Computed values

## initially bare Si(100), with buckled dimers (p(2×2)), then modified (added Br: 3.4 per nm²), recoil ejection of Br from the surface, kick along the outward normal to the Br atom, which has 1 Br-Si bond to the surface and is outermost, 1.18 nm² cell at 0 K, one trajectory after a recoil of 4.746 eV
r2SCAN molecular dynamics results
greatest force pulling the Br back: 2.34 eV/Å
rise of the Br at the greatest force: 0.80 Å
angle of its flight from the normal (as the Br comes clear): 24 degrees
kinetic energy of its lateral motion (as the Br comes clear): 0.08 eV
kinetic energy of the slab (as the Br comes clear): 0.44 eV
largest displacement in the slab (as the Br comes clear): 0.66 Å